First-principles data

## Mo3Cu intermetallic (space group Pm-3n), at the lattice parameters of Mo3Al
r2SCAN results
remark: doubtful: the average over energy may be far from the value at the Fermi level itself, and can even change the other way
mean density of states in a window of roughly ±0.2 eV centred on E_F: 0.761 states/eV per atom

## ordered Sc0.5Al0.5N (space group Pmmn)
BLYP results
remark: doubtful: it includes the strain energy of another functional's geometry
ΔH_f: -1.74 eV/atom

## Ti3Sn intermetallic (space group Cmcm)
PBEsol results
mean density of states in a window of roughly ±0.4 eV centred on E_F: 1.139 states/eV per atom

## MoNi2Al intermetallic (space group P4/mmm)
PBEsol results
second-order elastic constant C13: 181.8 GPa
second-order elastic constant C33: 265.6 GPa
second-order elastic constant C44: 157.3 GPa
Hill-averaged Poisson ratio: 0.299
longitudinal wave velocity of the polycrystalline aggregate: 6.510 km s⁻¹
polycrystalline shear wave velocity: 3.483 km s⁻¹

## TaNb2Co2Mo intermetallic (space group Cmmm)
LDA results
mean density of states in a window of roughly ±0.2 eV centred on E_F: 0.886 states/eV per atom

## BeZn4SeTe4 (space group R3m)
HSE06 results
calculated direct gap E_g,dir: 1.839 eV

## MgCu2Al3 intermetallic (space group P4/mmm)
PBEsol results
resistivity ρ at 300 K: 6.8 micro-ohm cm

## sodium cadmium tin sulfide Na2CdSnS4 (space group I-4), [110]–[001] shear strain: +2.25%
r2SCAN results
remark: without LO-TO splitting
highest-frequency Γ mode without LO–TO splitting: 350 cm-1

## iron cobalt germanide Fe3Co4Ge (space group P4/mmm), under an applied pressure of 2 GPa
r2SCAN results
average volume per atom: 11.4 Å3/atom

## PrAgGa2Al intermetallic (space group I-4m2)
r2SCAN results
net magnetization: 0.46 μB per atom

## Be3MgSeTe3 (space group R3m), uniaxial strain ∥ [0001]: -0.8%
GFN1-xTB (tight binding) results
average volume per atom: 21.7 Å3/atom

## Be2Sn2P3Sb (space group C2)
TPSSh results
calculated direct gap E_g,dir: 1.057 eV

## CsRb5Cl2Br4 (space group C2/m)
r2SCAN results
ΔH_f: -2.13 eV/atom

## NaHgSbS4 (space group I-4)
HSE06 results
minimum optical phonon frequency ω_min at the Γ point (imaginary modes negative): 38.69 cm-1

## In2PSb (space group C2/m)
PBEsol results
mass per unit volume: 6.666 g/cm3
average distance from each atom to its closest neighbor: 2.808 Å
a-axis lattice constant: 6.833 Å
unit-cell edge length b: 3.933 Å
c-axis lattice parameter: 7.451 Å
interaxial angle β in the conventional cell: 107.9 degrees

## scandium aluminum nitride ScAl2N3 (space group I-4m2), [100] axis strained by -2.25%, remaining dimensions unchanged
HSE06 results
calculated energy band gap: 3.54 eV